First-principles data

compound	space group	system	functional	remark	electron affinity χ [eV]
CsAgCdTe2(100) surface	I-4m2, No. 119	t_film = 9.1 Å	DFT-PBEsol	-	3.1
Ba4SbTe2Cl(100) surface	I4/mmm, No. 139	t_film = 6.9 Å	r2SCAN+D3(BJ)-ATM	-	2.2
Ca3Cu2O5	Immm	(010) surface, 3.8 Å film	DFT (r2SCAN)	-	4.1
LaCuO3(110) surface	Pbcm, No. 57	t_film = 7.6 Å	DFT-PBEsol	-	3.8
InGeTe	R-3m, No. 166	two-dimensional structure, layer count 1	PBEsol+D3(BJ)	-	4.8
GeSi2(001) surface	I41/amd, No. 141	slab thickness 12.4 Å, H-passivated	HSE12s	-	3.7
In2Sb4Te9	Cm, No. 8	two-dimensional structure, 2 layers thick	r2SCAN+D3(BJ)	doubtful	4.8
Bi5SbS3Te6	-	neutral S vacancy (site 2 of 3) in a sheet, 30-atom cell	DFT (LDA)	doubtful: the cells may differ in a second way, such as a distortion that only some of them made, so their differences needn't come from the stated change	4.5
Ca2PN3(001) surface	Cmce, No. 64	t_film = 5.6 Å	AM05	-	1.2
Pt3TeS5	-	two-dimensional structure	DFT (r2SCAN)	doubtful	4.2
CdAs2	P41212	(100) surface, 8.4 Å film	hybrid DFT (HSE06)	-	4.0
BaAl2Ti2O8	P-3	(10-11) surface, 8.2 Å film	HSEsol+SOC	-	1.9
EuH2 (europium(II) hydride)	Pnma, No. 62	(001)-oriented surface, t_film = 6.9 Å	DFT (r2SCAN)	-	1.8
Ba2Ti3Se8(110) surface	C2/m, No. 12	t_film = 19.8 Å	DFT (LDA)	-	4.1
CsSmS2	R-3m	(11-20) surface, 4.2 Å film	DFT (r2SCAN)	-	4.2
K2GeF6	Fm-3m	(110) surface, 11.6 Å film	GAM	-	2.2
BaPbF6 (barium hexafluoroplumbate)	R-3, No. 148	(11-20)-oriented surface, t_film = 11.1 Å	DFT-PBEsol	-	6.1
SrAgBiSe3(010) surface	P21/m, No. 11	t_film = 10.4 Å	r2SCAN+D3(BJ)	-	3.9
GaNbO4 (gallium niobate)	Pnc2, No. 30	(010)-oriented surface, t_film = 7.0 Å	hybrid DFT (HSE06)	-	5.2
ordered AlAs0.6Sb0.4(11-20) surface	R3m, No. 160	t_film = 6.2 Å	DFT (r2SCAN)	-	4.9
ScOI (scandium oxyiodide)	-	two-dimensional structure	DFT (r2SCAN)	-	3.7
In5NP4	R3m	(11-20) surface, 4.0 Å film	DFT (r2SCAN)	-	3.7
SrLa2S2F4(100) surface	I4/mmm, No. 139	t_film = 6.0 Å	hybrid DFT (HSE06)	-	2.6
KBH4	P42/nmc	(100) surface, 4.6 Å film	HISS	-	0.9